DFT results

compound & space group & system & method & remark & result \\
\hline
one Ru atom on free-standing monolayer h-BN with a four-atom hole (one N and its three neighbours) & - & - & r2SCAN+rVV10 & not checked against measurements; the atom falls into the opening, which then holds it; leaving the opening costs more & cross-layer diffusion barrier starting at the landing site 0.00 eV \\
tetragonal (P42/nmc) Hf0.5Zr0.5O2 with Al on 12.5% of the cation sites and compensating vacancies on 3.12% of the O sites & - & clamped to the polar phase's (001) plane at -2% biaxial strain, in its own lowest orientation, one quasi-random Hf14Zr14Al4O62 cell & r2SCAN+rVV10 & the tetragonal cell is distorted, and is tetragonal only on average & Al effective coordination number 4.3; mean bond length of aluminum atoms 1.818 Å; Hf effective coordination number 6.5; mean bond length of hafnium atoms 2.118 Å; Zr effective coordination number 6.7; mean bond length of zirconium atoms 2.143 Å \\
H-terminated Ge(111) (one H per surface Ge atom) & - & etch step (*Ge)SiH2F + H2O(g) → *GeH + SiH2F(OH)(g) (H2O breaking the last Si-Ge back bond), 1.25 nm² cell & HSE06-D3(BJ)//r2SCAN+rVV10 with a ωB97M-V cluster correction & not checked against measurements & reactant adsorption energy (negative if bound) -0.30 eV; ΔE (separated reactants → separated products) -0.72 eV; reaction energy before product desorption (relative to isolated reactants) -0.97 eV; desorption energy of the gas-phase product 0.25 eV \\
3C-SiC (F-43m) with As on 3.7% of the Si sites (1.8×10²¹ cm⁻³) & - & periodic array of neutral dopants, at the undoped r2SCAN lattice, no spin-orbit coupling & r2SCAN & the same calculation in HSE06 missed its lab check & calculated shift in bandgap energy from the undoped to the doped crystal (host-like band edges) -0.013 eV \\
the aqueous cleavage of the Ge-Si bond of Ge(GeH3)(SiH3)(OH)-SiH3 (a cluster model of SiGe) by OH⁻ & - & 3 further explicit waters, etchant at 1 mol/L, associative path & B3LYP-D4/C-PCM & this method missed its lab check; ωB97M-V's barriers for Ge and SiGe are far above those from measured etch rates & G(top) − G(bottom) at 25 °C for the two points that set the ωB97M-V barrier 94.8 kJ/mol \\
Ag adatom on free-standing 1H-phase MoS2 monolayer under 4% biaxial tension with a top-face and a bottom-face S vacancy placed as close as possible & - & where it lands & r2SCAN+rVV10 & - & Bader charge on the Ag atom 0.08 e; site-projected moment of Ag (Hirshfeld scheme) 0.02 μ_B; total spin magnetic moment 1 μ_B; minimum Ag–Mo separation 2.79 Å \\
cyclo[C(CH3)CH2CH2CH2CH2] adsorbed on Rh(211) & - & - & optB88-vdW//rev-vdW-DF2 & the same calculation in rev-vdW-DF2 missed its lab check & energy of formation from CH4(g) and H2(g) 3.47 eV \\
one N atom replacing one O atom in amorphous In-Ga-Zn oxide (In:Ga:Zn atomic ratio 3:2:1) & - & at an O site originally bonded to Ga at 1.88 Å, Ga at 1.89 Å, In at 2.25 Å, In at 2.29 Å & HSE06 & a learned potential made the glass; not checked against measurements, and a related check on crystals missed; the RPA puts such levels lower in energy; one site in one model & Ec − ε(1+/1−) 0.82 eV \\
gaseous MnS2⁻ & - & quintet, anion of: manganese disulfide & ωB97X-D3(BJ) & - & zero-point vibrational energy 0.057 eV \\
amorphous InGaSnO with metal composition In:Ga:Sn = 1:1:1 in atomic ratio & - & - & DD-PBE0 & a learned potential made the glass; not checked against measurements & electronic dielectric constant ε∞ 3.72 \\
freestanding (001)-oriented tetragonal HfO2 (P42/nmc) thin film with a thickness of 6 cation layers & - & indexed on a 3.6 × 3.6 × 5.2 Å cell, with 2 HCl taken up on each face per 25 Å² cell & r2SCAN+rVV10 & not checked against measurements & cation-plane spacing d(1–2), numbered from the outermost plane, mean of top and bottom 2.546 Å; cation-plane spacing d(2–3), numbered from the outermost plane, mean of top and bottom 2.581 Å; cation-plane spacing d(3–4), numbered from the outermost plane, mean of top and bottom 2.580 Å \\
initially unpassivated copper (111) surface with fluorine adsorbed to an areal density of 18.2 atoms/nm² & - & 0.66 nm² cell & r2SCAN+rVV10 & a rebuilt layer, which a real surface needn't reach; from a provisional projection & average back-bond ICOHP to Cu before surface modification (bonds that stay intact, surface Cu that receives 1 added F) -0.85 eV; ⟨ICOHP⟩ of intact Cu–Cu backbonds, after modification, surface Cu with 1 added F -0.83 eV \\
H-terminated Si(111) (one H per surface Si atom) & - & etch step (*Si)SiH2(OH) + HCl(g) → *SiH + SiH2Cl(OH)(g) (HCl breaking the last Si-Si back bond), 1.15 nm² cell & transition-state theory on rev-vdW-DF2//r2SCAN+rVV10 & r2SCAN+rVV10 missed its lab check on barriers & log10(r/s⁻¹) for barrier crossing per vacant site from the gas at 1 Torr and 25 °C -14.8; log10(r/s⁻¹) for barrier crossing per vacant site from the gas at 1 Torr and 250 °C -7.5; log10(r/s⁻¹) for barrier crossing per vacant site from the gas at 1 Torr and 600 °C -3.6; log10 of the forward rate constant (s⁻¹) at 25 °C, starting from the adsorbed reactant -9.9; log10 of the forward rate constant (s⁻¹) at 250 °C, starting from the adsorbed reactant -0.7; log10 of the forward rate constant (s⁻¹) at 600 °C, starting from the adsorbed reactant 4.2 \\
gaseous Ti(NH2)4⁺ & - & doublet, cation of: tetraamidotitanium & ωB97X-D3(BJ) & - & zero-point vibrational energy 2.693 eV \\
O vacancy near the interface of La-doped HfO2/SiO2 on Si(001) & - & 4.8 Å into the amorphous HfO2 from interface 2, the first interface of SiO2 with HfO2, total charge +1, reaction: H in the O vacancy → the vacancy + H on a nearby anion & r2SCAN + harmonic transition-state theory & one path at one site in one model; the products have a lower arrangement; only H's modes are counted; no tunnelling; not checked against measurements & factor by which the reverse reaction is faster with hydrogen than with deuterium at 125 °C 4.9; factor by which the reverse reaction is faster with hydrogen than with deuterium at 400 °C 2.7 \\
gas-phase abstraction reaction of PtCl2(CO)2 with SiH3 to give PtCl(CO)2 and SiH3Cl & - & - & r2SCAN-D4//ωB97X-D3(BJ) & the same calculation in ωB97M-V missed its lab check on transition metals' reaction enthalpies; strong spin-orbit coupling is left out & 298 K reaction enthalpy -119.8 kJ/mol \\
gas-phase dissociation Mo(NtBu) → Mo + NtBu & - & - & r2SCAN-D4//ωB97X-D3(BJ) & not checked against measurements; a ground state's spin is unsure & bond dissociation energy at 0 K 2.87 eV \\
product complex of the gas-phase oxygen transfer RhCp + N2O → RhOCp + N2 & - & triplet & ωB97X-D3(BJ) & - & S − S(separated reactants) at 298 K and 1 bar -126.1 J/(mol K); rhodium–nitrogen interatomic distance for the additional bond joining the reactants 2.05 Å; order of the additional rhodium-nitrogen bond between the two reacting species from Mayer analysis 0.36; q_Hirshfeld (first reactant fragment) 0.27 e; integrated spin density on the atoms of reactant 1 1.01 \\
β-Ga2O3 & C2/m & C on O's site next to C on O's site, in its lowest form at each charge & r2SCAN & not checked against measurements & lowest principal value of the defect elastic dipole, q = +2, Fermi energy at the valence-band maximum (expansion positive) 2.2 eV; elastic dipole tensor, middle principal component, q = +2, EF at VBM, positive if the defect expands the lattice 12.0 eV; maximum eigenvalue of the elastic dipole tensor Pij for q = +2 and EF = E_VBM (positive = expansive) 17.9 eV \\
the reaction SiC* → C* + Si* on Al-terminated RuAl(100) & - & - & RPBE//rev-vdW-DF2 & - & Ea from the adsorbed reactant 0.74 eV \\
the gas-phase dissociation OsCl3 → OsCl2 + Cl & - & - & r2SCAN-D4//ωB97X-D3(BJ) & not checked against measurements & bond dissociation energy at 0 K 3.67 eV \\
cell of 16 MgO formula units in the NaCl structure with 1 Be substituting for Mg & - & (001) film at 0% biaxial strain, space group R3m & LDA & not checked against measurements & strain energy E_strain relative to the zero-stress cell 0.0 meV per formula unit; average biaxial stress (+ tensile, − compressive) 0.0 GPa \\
bcc Mo(110) / P-3m1 Pt2Al3(11-20) junction & - & listed from the bottom up, matched at 11:2 surface cells, strained by up to 0.6%, each crystal's close-packed rows turned from the last one's by 9° & RPBE & the same calculation in r2SCAN missed its lab check; an idealized interface & work of adhesion between the lower Mo and the upper Pt2Al3 2.67 J/m2 \\
a regular Si-Si bond with added F near the interface of nitrided SiO2 on Si(001) & - & 1.2 Å into the Si from interface 1 & HISS & one site in one model; shallow levels aren't counted; the defect moves or rebonds away from this site & preferred charge state for a Fermi level at the Si valence-band edge 1 e; stable charge state at the Si CBM -1 e \\